amorphous HfO2 on amorphous InGaZn4O7, Hf atom (bonded to 5 O at 2.03 to 2.46 Å and 1 N at 2.08 Å; bonded to the added N; 0.3 Å into the amorphous HfO2 from the interface) at an O vacancy with added N (charge -1; 0.9 Å into the amorphous InGaZn4O7 from the interface) in a stack | HSE06 ΔSCF (remark: atoms' shifts narrowly missed their lab check; one small model of the interface; the frozen core made Hf's shifts 21% too large in test molecules) | defect-induced shift in the Hf 4f binding energy of the same atom: -0.49 eV
monoclinic zirconium dioxide in P21/c, (H_{i} + Hf_{Zr}) complex, charge -1, atom: Hf with 7 O at 2.05 to 2.24 Å, part of the defect | PBEsol ΔSCF on r2SCAN geometries (remark: such values missed their lab check, which had only other elements; the frozen core may make Hf's shifts 10 to 20% too large) | Hf 4f core-level binding energy shift relative to substitutional Hf on the Zr site in charge state 0: -0.40 eV
monoclinic hafnia, (Cu_{i} + La_{Hf}) complex, charge 0, atom: Hf with 7 O at 2.02 to 2.26 Å and 1 Cu at 2.50 Å, 2.5 Å from the defect | HSE06 ΔSCF on r2SCAN geometries (remark: such values missed their lab check, which had only other elements; the frozen core may make Hf's shifts 10 to 20% too large) | Hf 4f core-level shift relative to the perfect crystal: -0.29 eV
a-HfO2/a-InGaZnO4 stack, Hf atom (bonded to 6 O at 1.99 to 2.23 Å; 5.5 Å from the defect's centre; 1.0 Å into the amorphous HfO2 from the interface) at a Ga vacancy with added 2 H (charge -1; 4.0 Å into the amorphous InGaZnO4 from the interface) in a stack | PBEsol ΔSCF on HSE06 geometries (remark: atoms' shifts narrowly missed their lab check; one small model of the interface; includes a wider rearrangement of the stack; the passivant doesn't stay bonded at the defect; the frozen core made Hf's shifts 21% too large in test molecules) | Hf 4f BE shift (reference: mean peak position inside the amorphous HfO2, defect absent): -0.31 eV | initial-state component of the Hf 4f binding-energy shift, referenced to the average peak position inside the pristine a-HfO2: -0.39 eV | final-state relaxation component of the hafnium 4f photoemission shift from the average line inside the amorphous HfO2 before the defect is introduced: 0.08 eV
layer of (001)-oriented m-HfO2 with an amorphous SiO2 underlayer, Hf atom (bonded to 6 O at 2.01 to 2.23 Å; 2.2 Å from the defect's centre; 4.0 Å into the monoclinic HfO2 from the interface) at an O vacancy (charge 0; 2.5 Å into the monoclinic HfO2 from the interface) in a stack | HSE06 ΔSCF (remark: atoms' shifts narrowly missed their lab check; one small model of the interface; the frozen core made Hf's shifts 21% too large in test molecules) | Hf 4f XPS chemical shift from the mean line inside the monoclinic HfO2 layer of the defect-free stack: -0.66 eV
a-HfO2/a-InGa3Zn2O8 stack, Hf atom (bonded to 1 F at 1.95 Å and 5 O at 1.98 to 2.40 Å; bonded to the added F; 0.6 Å into the amorphous HfO2 from the interface) at an O vacancy with added 2 F (charge 0; 1.4 Å into the amorphous InGa3Zn2O8 from the interface) in a stack | HSE06 ΔSCF (remark: atoms' shifts narrowly missed their lab check; one small model of the interface; includes a wider rearrangement of the stack; the frozen core made Hf's shifts 21% too large in test molecules) | Hf 4f BE shift (reference: mean peak position inside the amorphous HfO2, defect absent): 0.31 eV
a-HfO2/a-In3GaZn2O8 stack, Hf atom (bonded to 6 O at 2.02 to 2.47 Å and 1 H at 2.33 Å; bonded to the added H; 4.5 Å into the amorphous HfO2 from the interface) at interstitial H (charge +1; 5.6 Å into the amorphous HfO2 from the interface) in a stack | HSE06 ΔSCF (remark: atoms' shifts narrowly missed their lab check; one small model of the interface; the frozen core made Hf's shifts 21% too large in test molecules) | defect-induced shift in the Hf 4f binding energy of the same atom: 0.50 eV
wurtzite aluminum nitride in P63mc, (Hf_{Al} + Ge_{Al}) complex, charge -2, atom: Hf with 4 N at 2.01 to 2.29 Å and 1 Ge at 2.47 Å, part of the defect | r2SCAN ΔSCF (remark: such values missed their lab check, which had only other elements; the frozen core may make Hf's shifts 10 to 20% too large) | Hf 4f core-level binding energy shift relative to substitutional Hf on the Al site in charge state +1: -3.53 eV | initial-state contribution to the Hf 4f core-level shift relative to substitutional Hf on the Al site in charge state +1: -2.88 eV | core-hole screening contribution to the Hf 4f binding-energy shift with respect to substitutional Hf_Al with charge +1: -0.65 eV
W(001)/orthorhombic Hf0.5Zr0.5O2/W(001) stack, Hf atom (bonded to 5 O at 2.10 to 2.23 Å, 1 F at 2.17 Å and 1 W at 3.74 Å; bonded to the added F; 2.6 Å into the orthorhombic Hf0.5Zr0.5O2 from the electrode's outer plane that the polarization points towards) at F on O's site (2.1 Å into the orthorhombic Hf0.5Zr0.5O2 from the electrode's outer plane that the polarization points towards) in a stack | r2SCAN ΔSCF (remark: atoms' shifts narrowly missed their lab check; one small model of the interface; without the defect, a final state screened by an electron from the metal, up to 1 eV under the poorly screened one; a final state screened by an electron from the metal, up to 1 eV under the poorly screened one; the frozen core made Hf's shifts 21% too large in test molecules) | defect-induced shift in the Hf 4f binding energy of the same atom: 0.12 eV
HfO2/N-incorporated SiO2 on (001) silicon, Hf atom (bonded to 5 O at 2.09 to 2.49 Å and 2 N at 2.18 to 2.19 Å; 0.1 Å into the amorphous SiO2 from the SiO2/HfO2 interface nearest the channel's upper face) in a stack | HSE06 ΔSCF (remark: atoms' shifts narrowly missed their lab check; one small model of the interface; a final state kept from drawing electrons into an empty level; the frozen core made Hf's shifts 21% too large in test molecules; includes this model's interface dipole) | Hf 4f binding energy shift relative to the average inside the amorphous HfO2: 0.37 eV
amorphous HfO2 on monolayer MoS2, Hf atom (bonded to 5 O at 1.97 to 2.25 Å and 1 F at 2.07 Å; bonded to the added F; 2.2 Å into the amorphous HfO2 from the interface) at an O vacancy with added F (charge +1; 1.0 Å into the amorphous HfO2 from the interface) in a stack | HSE06 ΔSCF on HSE06+D3(BJ) geometries (remark: atoms' shifts narrowly missed their lab check; one small model of the interface; the frozen core made Hf's shifts 21% too large in test molecules) | Hf 4f BE shift (reference: mean peak position inside the amorphous HfO2, defect absent): 0.60 eV
a-HfO2/a-Al2O3 stack, Hf atom (bonded to 6 O at 2.07 to 2.37 Å; 2.5 Å from the defect's centre; 3.5 Å into the amorphous HfO2 from the interface) at an O vacancy (charge -2; spin moment 2 μB; 5.1 Å into the amorphous HfO2 from the interface) in a stack | r2SCAN ΔSCF on HSE06 geometries (remark: atoms' shifts narrowly missed their lab check; one small model of the interface; the mean of any spin-split line; includes a wider rearrangement of the stack; the frozen core made Hf's shifts 21% too large in test molecules) | Hf 4f BE shift (reference: mean peak position inside the amorphous HfO2, defect absent): -1.77 eV
single-layer WS2 with an amorphous HfO2 overlayer, Hf atom (bonded to 5 O at 1.92 to 2.19 Å; 2.5 Å from the defect's centre; 6.7 Å into the amorphous HfO2 from the interface) at an O vacancy (charge +2; 5.2 Å into the amorphous HfO2 from the interface) in a stack | HSE06 ΔSCF on HSE06+D3(BJ) geometries (remark: atoms' shifts narrowly missed their lab check; one small model of the interface; includes a wider rearrangement of the stack; the frozen core made Hf's shifts 21% too large in test molecules) | Hf 4f BE shift (reference: mean peak position inside the amorphous HfO2, defect absent): 0.81 eV
bixbyite indium(III) oxide, (Mg_{In} + Hf_{In}) complex, charge 0, on the In site with 6 O at 2.13 to 2.23 Å and the In site with 6 O at 2.18 Å, atom: Hf with 6 O at 2.04 to 2.18 Å, part of the defect | r2SCAN ΔSCF (remark: such values missed their lab check, which had only other elements; the frozen core may make Hf's shifts 10 to 20% too large) | Hf 4f core-level binding energy shift relative to substitutional Hf on the In site in charge state +1: -0.44 eV | initial-state contribution to the Hf 4f core-level shift relative to substitutional Hf on the In site in charge state +1: -0.45 eV | core-hole screening contribution to the Hf 4f binding-energy shift with respect to substitutional Hf_In with charge +1: 0.01 eV
amorphous HfO2 on amorphous In2O3, Hf atom (bonded to 5 O at 1.90 to 2.17 Å; 3.1 Å from the defect's centre; 2.3 Å into the amorphous HfO2 from the interface) at an O vacancy with 2 La in place of 2 Hf beside it (charge 0; 1.6 Å into the amorphous HfO2 from the interface) in a stack | HSE06 ΔSCF (remark: atoms' shifts narrowly missed their lab check; one small model of the interface; includes a wider rearrangement of the stack; the frozen core made Hf's shifts 21% too large in test molecules) | Hf 4f BE shift (reference: mean peak position inside the amorphous HfO2, defect absent): -0.22 eV